Formula & Case & Method & Remark & Result \\
\hline
Zn on Al sites at the (211) twin boundary in θ-CuAl2 & areal solute density 1/0.74 nm⁻² & r2SCAN & not checked against measurements & segregation energy from a substitutional site in bulk CuAl2 (negative if bound) (most stable site) -0.23 eV \\
Mo_Cu at the Al-terminated θ-CuAl2(001)/O-terminated α-quartz SiO2(0001) coincidence interface & area per solute 1.08 nm², supercell with 3:5 surface cells, rotation angle 15°, in-plane strains in SiO2 of 3.5% and -0.4% & r2SCAN & not checked against measurements; an idealized interface, with no sites tried inside the SiO2; the partner has distorted & segregation energy from a substitutional site in bulk CuAl2 (negative if bound) (most stable site) -1.22 eV \\
Si substituting for Cu at the metastable form of the coincidence interface of Al-terminated θ-CuAl2(001) with N-terminated WC-type TaN(0001) & substituting for Cu 2.7 Å from the interface plane, one solute atom per 1.08 nm², matched at 3:15 surface cells, rotated by 15°, TaN strained by 0.1% and -3.7% & r2SCAN & not checked against measurements; an idealized interface, with no sites tried inside the TaN; the clean interface may be only metastable; a lower structure may exist & segregation energy from a substitutional site in bulk CuAl2 (negative if bound) -0.47 eV \\